Simulation summary

PBEsol run on 6H-BaRuO3 (P63/mmc), Mn substituting for Ru (site 2 of 2), 1 in 6 (remark: doubtful: the cells may be in different spin or electronic states, so their differences needn't come from the stated change) finished: substitution energy = -2.35 eV
HSE12 run on Zn₂Cd₃Mg₃Se₈ (No. 81), V_Cd⁰ defect (site 2 of 2), 32 atoms/cell finished: theoretical maximum bandgap in the neighbourhood of the Fermi energy = 1.661 eV, theoretical energy gap between occupied and unoccupied states = 0.000 eV, net spin magnetization integrated over the cell = 2 μ_B, largest atomic spin magnetic moment = 0.321 μ_B